DFT results

Q: What does hybrid DFT (HSE06) give for polar orthorhombic (Pca21) Hf$_{0.5}$Zr$_{0.5}$O$_2$ with La on 12.5% of the cation sites and compensating vacancies on 3.12% of the O sites (stress-free, one quasi-random Hf14Zr14La4O62 cell) (remark: the polar phase is strongly distorted)?
A: The one third of the trace of the static dielectric tensor at fixed strain is 26.1, the static k value along the long a-axis at fixed strain is 22.6, the static dielectric constant along b at fixed strain is 25.8 and the ε$_{33}$^S (static, polar axis c) is 29.8.

Task: estimate the DFT (LDA) result for rutile TiO$_2$ ((101) film strained 50% of the way to the lattice of RhO2, space group P21/c, the ideal rutile cell's axes, single domain at 0 K and fixed strain) (remark: the same calculation in r2SCAN+rVV10 missed its lab check; functionals disagree over twofold along one direction; undoped rutile TiO2 comes out much too soft).
Answer: orientationally averaged static dielectric constant 202, static dielectric constant ε$_s$ normal to the film plane 265, static dielectric tensor component ε$_{aa}$ 188, static dielectric tensor component ε$_{bb}$ 152 and c-axis static dielectric constant 266

Q: What does DFT (LDA) give for t-ZrO$_2$:Ga (P42/nmc) with 6.25% Ga on the cation sublattice and 1.56% charge-compensating V_O on the O sublattice (clamped to the polar phase's (111) plane at +3% biaxial strain, in its own lowest orientation, one quasi-random Zr30Ga2O63 cell) (remark: the same calculation in r2SCAN+rVV10 missed its lab check; the tetragonal cell is distorted, and is tetragonal only on average)?
A: The one third of the trace of the static dielectric tensor at fixed strain is 38.3, the out-of-plane static dielectric constant (constant strain, fourfold axis ~55° from the surface normal) is 28.6, the minimum principal value of the static relative permittivity tensor at fixed strain is 20.0, the intermediate principal component of the static permittivity tensor (clamped) is 36.4 and the highest principal static k value at fixed strain is 58.5.

Q: What does r2SCAN+rVV10 give for m-Hf$_{0.5}$Zr$_{0.5}$O$_2$ (P21/c) (clamped to the polar phase's (001) plane at +2% biaxial strain, in its own lowest orientation, one quasi-random Hf16Zr16O64 cell) (remark: not checked against measurements)?
A: The one third of the trace of the static dielectric tensor at fixed strain is 18.4, the strain-clamped static permittivity along the film normal, with both the long axis and the twofold axis in the plane of the film is 20.9, the average ion-clamped dielectric constant ε$_∞$ is 4.71, the minimum principal value of the static relative permittivity tensor at fixed strain is 15.4, the intermediate principal component of the static permittivity tensor (clamped) is 18.7 and the highest principal static k value at fixed strain is 21.0.

Q: What does DFT (LDA) give for perovskite-phase SrTiO$_3$ with 2 aluminum substituted for titanium and 1 oxygen vacancy for every 4 formula units (lowest arrangement found, stress-free, space group P4/mmm, pseudocubic axes a ≤ b ≤ c, single domain at 0 K and fixed strain) (remark: the same calculation in r2SCAN+rVV10 missed its lab check; omits the quantum motion that keeps real SrTiO3 non-polar)?
A: The orientationally averaged static dielectric constant is 42.8, the static dielectric tensor component ε$_{aa}$ is 33.3, the static dielectric tensor component ε$_{bb}$ is 33.3 and the c-axis static dielectric constant is 61.7.

Q: What does DFT (PBEsol) give for monoclinic (P21/c) ZrO2 with Be on 9.38% of the cation sites and compensating vacancies on 4.69% of the O sites (stress-free, one quasi-random Zr29Be3O61 cell)?
A: The one third of the trace of the static dielectric tensor at fixed strain is 19.0, the minimum principal value of the static relative permittivity tensor at fixed strain is 16.7, the intermediate principal component of the static permittivity tensor (clamped) is 19.8 and the highest principal static k value at fixed strain is 20.5.

Q: What does DFT (LDA) give for monoclinic P21/c HfO$_2$ co-doped with Al (6.25%) and Nb (6.25%) on the cation sublattice (stress-free, one quasi-random Hf28Al2Nb2O64 cell)?
A: The one third of the trace of the static dielectric tensor at fixed strain is 18.4, the minimum principal value of the static relative permittivity tensor at fixed strain is 15.1, the intermediate principal component of the static permittivity tensor (clamped) is 19.2 and the highest principal static k value at fixed strain is 20.9.

Task: estimate the DFT (r2SCAN) result for tetragonal (P42/nmc) HfO2 with Si on 12.5% of the cation sites (stress-free, one quasi-random Hf28Si4O64 cell) (remark: the same calculation in r2SCAN+rVV10 missed its lab check; the tetragonal cell is distorted, and is tetragonal only on average; the cell is held, and may deform if free).
Answer: one third of the trace of the static dielectric tensor at fixed strain 25.5, minimum principal value of the static relative permittivity tensor at fixed strain 17.0, intermediate principal component of the static permittivity tensor (clamped) 24.3 and highest principal static k value at fixed strain 35.2

Task: estimate the DFT (LDA) result for anatase-type TiO$_2$ doped with 1 Ti-site Y and 1 O-site F per 16 formula units (lowest arrangement found, stress-free, space group Pm, the ideal anatase cell's axes a ≤ b, single domain at 0 K and fixed strain) (remark: the same calculation in r2SCAN+rVV10 missed its lab check; the cell is polar, so this may be a frozen ferroelectric's response; its symmetry isn't settled).
Answer: orientationally averaged static dielectric constant 59.3, static dielectric tensor component ε$_{aa}$ 61.8, static dielectric tensor component ε$_{bb}$ 90.3 and c-axis static dielectric constant 25.8

Q: What does DFT (LDA) give for HfO$_2$:Sr (3.12 cat%) in the monoclinic P21/c phase with compensating V_O on 1.56% of sites (clamped to the polar phase's (111) plane at -2% biaxial strain, in its own lowest orientation, one quasi-random Hf31SrO63 cell) (remark: not checked against measurements; the monoclinic phase is strongly distorted)?
A: The one third of the trace of the static dielectric tensor at fixed strain is 22.6, the ε$_{zz}$(0) at fixed strain, z along the film normal, long axis ≈55° and twofold axis ≈55° from z, z within its acute angle is 23.0, the average ion-clamped dielectric constant ε$_∞$ is 4.94, the minimum principal value of the static relative permittivity tensor at fixed strain is 17.0, the intermediate principal component of the static permittivity tensor (clamped) is 22.0 and the highest principal static k value at fixed strain is 28.7.

Q: What does DFT (PBEsol) give for t-HfO$_2$:Gd (P42/nmc) with 6.25% Gd on the cation sublattice and 1.56% charge-compensating V_O on the O sublattice (clamped to the polar phase's (111) plane at 0% biaxial strain, in its own lowest orientation, one quasi-random Hf30Gd2O63 cell) (remark: the same calculation in r2SCAN+rVV10 missed its lab check; the tetragonal cell is distorted, and is tetragonal only on average)?
A: The one third of the trace of the static dielectric tensor at fixed strain is 34.8, the out-of-plane static dielectric constant (constant strain, fourfold axis ~55° from the surface normal) is 31.2, the minimum principal value of the static relative permittivity tensor at fixed strain is 22.7, the intermediate principal component of the static permittivity tensor (clamped) is 34.3 and the highest principal static k value at fixed strain is 47.4.

Task: estimate the DFT (PBEsol) result for HfO$_2$:Si (18.8 cat%) in the monoclinic P21/c phase (stress-free, one quasi-random Hf26Si6O64 cell).
Answer: one third of the trace of the static dielectric tensor at fixed strain 18.9, minimum principal value of the static relative permittivity tensor at fixed strain 16.1, intermediate principal component of the static permittivity tensor (clamped) 19.0 and highest principal static k value at fixed strain 21.6

Q: What does r2SCAN+rVV10 with PBEsol's Born charges and ε∞ give for Al-doped anatase TiO$_2$ with 2 Al substituting for Ti and 1 oxygen vacancy per 24 formula units (lowest arrangement found, stress-free, space group P2/m, the ideal anatase cell's axes a ≤ b, single domain at 0 K and fixed strain) (remark: this method missed its lab check)?
A: The orientationally averaged static dielectric constant is 39.7, the static dielectric tensor component ε$_{aa}$ is 42.3, the static dielectric tensor component ε$_{bb}$ is 52.7 and the c-axis static dielectric constant is 24.0.

Task: estimate the r2SCAN+rVV10 with PBEsol's Born charges and ε∞ result for (Al + F)-doped rutile TiO$_2$ (8-f.u. cell, 1 Ti replaced with Al, 1 O replaced with F) (lowest arrangement found, (101) film clamped to the lattice of SnO2, space group P1, the ideal rutile cell's axes, single domain at 0 K and fixed strain) (remark: this method missed its lab check; for one orientation of the dopants; the cell is polar, so this may be a frozen ferroelectric's response; undoped rutile TiO2 comes out much too soft).
Answer: orientationally averaged static dielectric constant 77.7, static dielectric constant ε$_s$ normal to the film plane 91.6, static dielectric tensor component ε$_{aa}$ 59.4, static dielectric tensor component ε$_{bb}$ 56.4 and c-axis static dielectric constant 117

Q: What does DFT (LDA) give for HfO$_2$ in the tetragonal P42/nmc structure with Sc replacing 12.5% of the cations and F replacing 6.25% of the anions (stress-free, one quasi-random Hf28Sc4O60F4 cell) (remark: the same calculation in r2SCAN+rVV10 missed its lab check; the tetragonal cell is distorted, and is tetragonal only on average)?
A: The one third of the trace of the static dielectric tensor at fixed strain is 26.0, the minimum principal value of the static relative permittivity tensor at fixed strain is 19.8, the intermediate principal component of the static permittivity tensor (clamped) is 27.6 and the highest principal static k value at fixed strain is 30.7.

Task: estimate the hybrid DFT (HSE06) result for P21/c Hf$_{0.5}$Zr$_{0.5}$O$_2$ co-doped with 12.5% Gd and 6.25% Ce on the cation sublattice, charge-compensated by vacancies on 3.12% of O sites (stress-free, one quasi-random Hf13Zr13Gd4Ce2O62 cell).
Answer: one third of the trace of the static dielectric tensor at fixed strain 19.2, minimum principal value of the static relative permittivity tensor at fixed strain 17.2, intermediate principal component of the static permittivity tensor (clamped) 19.5 and highest principal static k value at fixed strain 20.9

Task: estimate the DFT (r2SCAN) result for the polar Pca2₁ phase of ZrO$_2$ with 3.12 cat.% Ca and 6.25 cat.% Nb (stress-free, one quasi-random Zr29Nb2CaO64 cell).
Answer: one third of the trace of the static dielectric tensor at fixed strain 26.9, static k value along the long a-axis at fixed strain 22.6, static dielectric constant along b at fixed strain 29.5 and ε$_{33}$^S (static, polar axis c) 28.5

Task: estimate the DFT (PBEsol) result for (Zn + F)-doped rutile TiO$_2$ (8-f.u. cell, 1 Ti replaced with Zn, 2 O replaced with F) (lowest arrangement found, stress-free, space group C2/m, the ideal rutile cell's axes a ≤ b, single domain at 0 K and fixed strain) (remark: the same calculation in r2SCAN+rVV10 missed its lab check; undoped rutile TiO2 comes out much too soft).
Answer: orientationally averaged static dielectric constant 162, static dielectric tensor component ε$_{aa}$ 182, static dielectric tensor component ε$_{bb}$ 182 and c-axis static dielectric constant 121

Task: estimate the r2SCAN+rVV10 result for monoclinic (P21/c) Hf0.5Zr0.5O2 with Y on 12.5% of the cation sites and Nb on 12.5% of the cation sites (stress-free, one quasi-random Hf12Zr12Y4Nb4O64 cell).
Answer: one third of the trace of the static dielectric tensor at fixed strain 20.2, minimum principal value of the static relative permittivity tensor at fixed strain 16.2, intermediate principal component of the static permittivity tensor (clamped) 21.3 and highest principal static k value at fixed strain 23.2

Q: What does DFT (r2SCAN) give for HfO$_2$:C (6.25 cat%) in the monoclinic P21/c phase (stress-free, one quasi-random Hf30C2O64 cell)?
A: The one third of the trace of the static dielectric tensor at fixed strain is 16.6, the minimum principal value of the static relative permittivity tensor at fixed strain is 14.5, the intermediate principal component of the static permittivity tensor (clamped) is 17.2 and the highest principal static k value at fixed strain is 17.9.

Task: estimate the DFT (r2SCAN) result for polar orthorhombic (Pca21) HfO$_2$ with La on 6.25% of the cation sites and compensating vacancies on 1.56% of the O sites ((111) film at -3% biaxial strain, one quasi-random Hf30La2O63 cell) (remark: not checked against measurements).
Answer: one third of the trace of the static dielectric tensor at fixed strain 22.3, ε$_⊥$ (static, normal to the film plane, fixed strain) 25.1, average ion-clamped dielectric constant ε$_∞$ 4.68, static k value along the long a-axis at fixed strain 19.2, static dielectric constant along b at fixed strain 22.9 and ε$_{33}$^S (static, polar axis c) 24.7

Q: What does DFT (r2SCAN) give for polar orthorhombic (Pca21) ZrO$_2$ with Yb on 6.25% of the cation sites and compensating vacancies on 1.56% of the O sites (stress-free, one quasi-random Zr30Yb2O63 cell)?
A: The one third of the trace of the static dielectric tensor at fixed strain is 25.8, the static k value along the long a-axis at fixed strain is 21.5, the static dielectric constant along b at fixed strain is 27.2 and the ε$_{33}$^S (static, polar axis c) is 28.5.

Q: What does DFT (LDA) give for rutile TiO$_2$ with 2 Ti replaced by Er and 1 oxygen vacancy in a supercell of 12 formula units (lowest arrangement found, stress-free, space group P1, the ideal rutile cell's axes a ≤ b, single domain at 0 K and fixed strain) (remark: the same calculation in r2SCAN+rVV10 missed its lab check; the rutile cell can't hold a distortion that may lower it; functionals disagree on whether it's polar; the cell is polar, so this may be a frozen ferroelectric's response; undoped rutile TiO2 comes out much too soft)?
A: The orientationally averaged static dielectric constant is 55.3, the static dielectric tensor component ε$_{aa}$ is 39.1, the static dielectric tensor component ε$_{bb}$ is 44.7 and the c-axis static dielectric constant is 82.0.

Q: What does DFT (PBEsol) give for perovskite SrHfO3 with 1 Al for Hf and 1 F for O in 8 formula units (lowest arrangement found, stress-free, space group P1, pseudocubic axes a ≤ b ≤ c, single domain at 0 K and fixed strain) (remark: the same calculation in r2SCAN+rVV10 missed its lab check)?
A: The orientationally averaged static dielectric constant is 29.5, the static dielectric tensor component ε$_{aa}$ is 28.5, the static dielectric tensor component ε$_{bb}$ is 27.7 and the c-axis static dielectric constant is 32.2.